[EAM (force field)] Ti₂CuAl (No. 123), biaxially strained by -0.5% in the (001) plane: ΔE vs. the undeformed cell = 0.106 meV atom⁻¹, mean biaxial stress (tension positive) = -0.219 GPa
[DFT-PBE] ordered Si₀.₅Ge₀.₁₂₅Sn₀.₃₇₅ (No. 3): cell volume per atom = 26.2 Å³ per atom